Simulation summary

When W_Si near the SiO₂/Si₃N₄ interface (1.2 Å from interface 2 in a-SiO₂, coordinated by 1 N and 3 O) is calculated with TASK (remark: one site in one model; the same calculation in HSE06 missed its lab check), the Fermi level above the amorphous Si₃N₄ VBM at which charge states +1 and 0 have equal formation energy is 1.27 eV.